Computed values

Crystal  Case  Theory  Remark  Segregation energy from a substitutional site in bulk Ru (negative if bound) (most stable site) [eV]
Ta at the Σ7 (21-30)[0001] symmetric tilt grain boundary in hcp Ru  one solute atom per 0.61 nm²  RPBE  the same calculation in r2SCAN missed its lab check  -0.97